DFT results

At the r²SCAN level, an O atom (bonded to 3 In; to 4 In without the defect; 2.92 Å from the defect) at interstitial H (charge +1; as a hydroxyl; nearest metals In at 2.8 Å, In at 2.9 Å, In at 2.9 Å, In at 3.0 Å and In at 3.0 Å) in amorphous In-Ga-Zn oxide (In:Ga:Zn = 10:1:1) (remark: not checked against measurements; a learned potential made the glass; includes a lasting rearrangement of the glass; without the cell's charged background, about 0.2 eV higher per unit of positive charge; with the core hole its sign may differ) shows an O 1s BE shift (initial state only) vs. mean O BE of the defect-free film of -0.31 eV and an O 1s binding energy shift without final-state effects, relative to the same atom in the absence of the defect of -0.38 eV. According to r2SCAN+rVV10, a Si_Bi center in rhombohedral Bi2Te3 (R-3m, No. 166) has a nearest-neighbor Si-Te distance (charge state +1) of 2.58 Å, a displacement of Si from the lattice site in charge state +1 of 0.77 Å, a nearest-neighbor Si-Te distance (charge state -1) of 2.77 Å and a displacement of Si from the lattice site in charge state -1 of 0.06 Å. According to RPBE, the W monomer on Cu(100) with a quarter of the first-layer atoms replaced by Ag (remark: the same calculation in r2SCAN+rVV10 missed its lab check on metal adatoms; the adatom is metastable, as it's lower once it enters or rearranges the surface; the added element's arrangement is assumed) has an E_ads (vs. isolated atom, negative = bound) of -2.715 eV. According to r²SCAN, an ordered alloy with Si on 1 of 16 Ru sites in Ru (P63/mmc) (neutral Ru15Si cell of symmetry P-6m2, in tension along [0001], other stresses relaxed) (remark: run without spin, though a magnetic state lies lower at the highest stress) has a ΔV/V0 at 1% tensile strain of 0.5 %, a ΔV/V0 at 2.5% tensile strain of 1.3 %, a ΔV/V0 at 5% tensile strain of 2.7 %, a ΔV/V0 at 7.5% tensile strain of 4.2 %, a ΔV/V0 at 8.8% tensile strain of 4.9 % and a ΔV/V0 at 10% tensile strain of 5.7 %. At the r2SCAN+rVV10 level, SiMe3(NHSiMe3) adsorbed on fluorinated anatase TiO2(101), with 5.2 terminal F and 5.2 bridging F per nm² (0.86 intact molecules per nm²) (remark: not checked against measurements; the gap nearly closes, so it's sensitive to the cell and method) shows an adsorption energy (negative if bound) of -0.70 eV. According to r²SCAN, neodymium-doped tetragonal ZrO2 (space group P42/nmc) with Nd on 6.25% of its cation sites and compensating vacancies on 1.56% of its O sites (lattice-matched to the polar phase's (111) plane under +2% biaxial strain, own minimum-energy orientation, cation disorder from a single Zr30Nd2O63 SQS) (remark: not checked against measurements; the tetragonal cell is distorted, and is tetragonal only on average) has a pseudocubic lattice parameter, shortest axis of 5.155 Å, an intermediate pseudocubic lattice constant of 5.157 Å and a pseudocubic long-axis length of 5.293 Å. According to r2SCAN+rVV10, the reaction Al* + DME(g) → Al(DME)* (DME = 1,2-dimethoxyethane) at a top Al atom (originally bonded to 3 F and 3 O) on fluorinated (0001)-oriented alpha-phase Al2O3, fluorine areal density 10.2×10¹⁴ cm⁻² (1.37 nm² supercell with the surface rebuilt) (remark: not checked against measurements; a state may be metastable; the surface has many rebuilt forms, and lower ones may exist) has a reaction energy for uptake of the ligand of -2.49 eV. According to r2SCAN molecular dynamics, one impact of a neutral 50 eV Ar atom on initially bare TiN(100), after adding 8.4 Cl per nm² (θin = 0°, aimed 0.1 Å from the topmost atom, here Cl, along a line 0.10 Å from Cl 2.2 Å above the top and 0.10 Å from Ti in the top level, surface at 0 K, depth below the host's top atom, negative if above) (remark: one trajectory, not a mean) has a kinetic energy of the target slab 228.6 fs into the simulation of 11.88 eV and a kinetic energy of the target slab 565.4 fs into the simulation of 9.25 eV. According to HSE06 ΔSCF on r2SCAN+rVV10 geometries, a surface Cu atom (bonded to O, and to F of the adsorbate; 0.7 Å below the adsorbate-free surface's top heavy atom) beside reacted HF (split into F (on Cu) and H (on O)) on bare Cu2O(111) (coverage 0.81 per nm²) (remark: its lab check passed, but had no case like this; another termination may be more stable; the surface is metastable, as it has a lower form; includes a rearrangement of the slab; its calibration, in a metal, may not carry over; other products may be lower; less sure for a transition metal in a compound) has a Cu 2p3/2 binding energy (referenced to the vacuum level of the adsorbate-free surface, calibrated to one measured line) of 937.39 eV. According to HSE06 on r2SCAN+rVV10 geometries, 1L-ZrS2 on polar 1L-Al2Se3 (α-In2Se3 type) (commensurate 1×1 on 1×1 cell with the polar layer strained, its dipole moment away from ZrS2, contact on its octahedrally coordinated side) (remark: not checked against measurements) has an E_VBM(ZrS2) − E_VBM(polar layer) of -0.160 eV, a ZrS2 VBM with respect to the vacuum level below the polar layer of -5.089 eV, a conduction-band offset (CBO) of ZrS2 with respect to the polar layer of -0.407 eV and a conduction band minimum of ZrS2 relative to the vacuum level below the polar layer of -3.071 eV. According to r2SCAN+rVV10//rev-vdW-DF2, CH3OH* dissociation to CH3O* and H* on the Ir(211) surface with 1.6 preadsorbed EtCp ligands per nm² (1.82 nm² surface supercell) (remark: the same calculation in rev-vdW-DF2 missed its lab check on clean surfaces' barriers) has a reaction barrier measured from the adsorbed reactant of 0.45 eV and a reverse Ea relative to isolated adsorbed products of 1.39 eV. According to r²SCAN, a Zn atom (bonded to 4 O; 2.52 Å from the defect) at interstitial H (charge -1; as a hydroxyl; nearest metals Ga at 2.5 Å, Zn at 2.5 Å, Ga at 2.5 Å, Ga at 2.7 Å and Ga at 2.8 Å) in Ga-Zn-O in the amorphous phase (Ga:Zn at. ratio 2:1) (remark: not checked against measurements; a learned potential made the glass; metals trap two of the electrons; without the cell's charged background, about 0.2 eV higher per unit of positive charge; with the core hole its sign may differ) has a Zn 1s BE shift (initial state only) vs. mean Zn BE of the defect-free film of 0.45 eV and a Zn 1s binding energy shift without final-state effects, relative to the same atom in the absence of the defect of 0.00 eV. According to PBEsol ΔSCF on r2SCAN+rVV10 geometries, an N atom (in C6H18N3Ti; bonded to 2 C and Ti; one of 3 alike) of the adsorbed product of the step O-H* + Ti(NMe2)4 → O-Ti(NMe2)3* + HNMe2 on dimer-reconstructed Si0.5Ge0.5(100) bearing OH on Si and H on Ge in all dimers, in an alternating left-right pattern along the row (surface coverage 0.82 nm⁻²) (remark: its lab check passed, but had no case like this; one random arrangement of the alloy; the product may have lower forms) has a N 1s binding energy (referenced to the vacuum level of the adsorbate-free surface, calibrated to one measured line) of 402.50 eV. According to r²SCAN, a Ga atom (with a share of the trapped electrons; neighbours O at 1.89, 1.93 and 1.95 Å; nearest metal In at 2.71 Å; 1.59 Å from the defect) at an O vacancy (charge 0; the missing O was bonded to 1 In and 2 Ga; nearest metals Ga at 1.6 Å, In at 1.7 Å, Ga at 1.9 Å, Ga at 3.0 Å and Ga at 3.4 Å) in In-Ga-O in the amorphous phase (In:Ga at. ratio 1:2) (remark: a learned potential made the glass) has a gain ΔNs in sphere-integrated s-state occupation, referenced to the same atom in the defect-free system of 0.10. At the B3LYP-D4/C-PCM level, the second intermediate in the aqueous cleavage of the Ta-O bond of TaO(OH)2-OTaO(OH)2 (a cluster model of Ta2O5) by HF2⁻ (6 further explicit waters, etchant at 1 mol/L, a path on which the metal first binds the new group; at this point: with the bond whole and a new group other than water on the metal) shows a Ta–O distance to the leaving group of 1.860 Å. At the r²SCAN level, substitutional gallium on an tantalum site in a-Ta50Si20N30 (avg. over sites) (remark: not checked against measurements; a learned potential made the glass; sites were chosen for an easy hop of the host's atom) shows a binding energy to a neighboring Ta vacancy (positive = attractive) of 0.18 eV. According to HSE, an N atom (bonded to 1 Al at 1.88 Å and 3 Ga at 1.92 to 1.95 Å; 3.4 Å from the defect's centre; 3.9 Å into the Al0.25Ga0.75N from the interface at the metal face (0001) of Al0.25Ga0.75N) at a Ga dangling bond (backed by three N) with Si in place of the Ga (charge 0; 0.5 Å into the Al0.25Ga0.75N from the interface at the metal face (0001) of Al0.25Ga0.75N) in a stack of SiO2 on the polar faces of Al0.25Ga0.75N (remark: one small model of the interface) has an IAO-derived net atomic charge q(N) in the ground state of -0.92 e. According to LAK with a full core hole on r2SCAN geometries, an O atom (neighbours Zn at 1.95 Å (which has 4 O), Zn at 1.96 Å (3 O), Zn at 2.05 Å (3 O), In at 2.13 Å (5 O); 3.35 Å from the defect) at an O vacancy (charge 0; the missing O was bonded to 1 In and 2 Zn; nearest metals Zn at 1.6 Å, In at 1.8 Å, Zn at 2.1 Å, Zn at 3.8 Å and In at 4.0 Å) in amorphous InGaZnO4 of low density (5.24 g/cm³) (1 eV broadening, energy scale calibrated to ZnO's measured peak) (remark: such values missed their lab check; a learned potential made the glass) has an O K-edge XANES onset energy at σ = 0.25 Mb of 531.56 eV, a center of gravity of the O K-edge absorption from 528 to 548 eV of 538.67 eV, an O K-edge XAS peak position (1st of 4 peaks) of 533.7 eV, a position of the 2nd of 4 oxygen K-edge absorption peaks of 538.5 eV, an energy of the 3rd of 4 peaks in the O K-edge XAS spectrum of 544.4 eV and an O K-edge XAS peak position (4th of 4 peaks) of 547.2 eV. At the PBEsol on r2SCAN geometries level, an Ir_i center in Ni2Si (Pnma, No. 62) (remark: not checked against measurements; the whole cell distorts, so it may depend on the cell's size; it pushes an atom of Ni off its site) shows an Ir defect formation energy (reference: elemental bulk Ir) of 3.16 eV. According to r2SCAN on HSE06 geometries, a Cd_Si center in α-quartz SiO2 (P3_221, No. 154) (charge -1, spin 1/2, about C1 symmetry, nucleus: Si with 4 O at 1.60 to 1.62 Å, 3.51 Å from the atom with the most spin) has a spin density integrated over the atom's Voronoi cell of 0.000 electrons. At the r2SCAN on rescaled RPBE geometries level, vacancy-trapped bromine in Ni (Fm-3m, No. 225) (ferromagnetic host with equilibrated vacancies, in 1 bar HBr + 1 bar H2, compound phases excluded) (remark: not checked against measurements; this functional tends to overestimate metals' moments) shows a log₁₀ ceq (dissolved Br atoms per host atom, T = 100 °C) of -49.4, a log₁₀ ceq (dissolved Br atoms per host atom, T = 400 °C) of -29.3 and a log₁₀ ceq (dissolved Br atoms per host atom, T = 800 °C) of -19.8. According to HSE06 ΔSCF on r2SCAN+rVV10 geometries, a Cl atom (bonded to Hf of the surface) of reacted SiH3Cl (split into SiH3 (on O) and Cl (on Hf)) on amorphous HfO2 bearing 6.7 OH groups per square nanometer (surface coverage 0.84 nm⁻²) (remark: not checked against measurements; one small patch, and a learned potential made the glass; other products may be lower) has a Cl 2p3/2 binding energy shift relative to Cl bonded to Si in gas-phase SiH3Cl of -3.41 eV. At the HSE06 ΔSCF on r2SCAN+rVV10 geometries level, a surface Si atom (bonded to 3 Si, and to C of the adsorbate; 1.9 Å below the adsorbate-free surface's top heavy atom) beside reacted AlMeCl2 (split into AlCl3 (with Cl from the slab, with no bond to the surface) and CH3 (on Si)) on 2×1-reconstructed Si(100) slab with both atoms of every dimer singly Cl-terminated (surface coverage 0.85 nm⁻²) (remark: its lab check passed, but had no case like this; other products may be lower) shows a Si 2p3/2 binding energy (referenced to the vacuum level of the adsorbate-free surface, calibrated to one measured line) of 105.35 eV and a ΔBE(Si 2p3/2) vs. the substrate peak of 0.28 eV. According to LC-ωPBE-D3(BJ)/SMD//B3LYP-D4, the oxidation of the Si–Ge bond in the SiGe cluster model SiH2(GeH3)-GeH3 by Br2 in aqueous solution (one-step oxidation pathway at c_etchant = 1 M, model with 3 additional explicit H₂O) (remark: this method missed its lab check; the change with temperature is unreliable; ωB97M-V's barriers for Ge and SiGe are far above those from measured etch rates) has a log10 of the per-bond transition state theory rate in s⁻¹ at 80 °C in 1 M etchant of -5.8.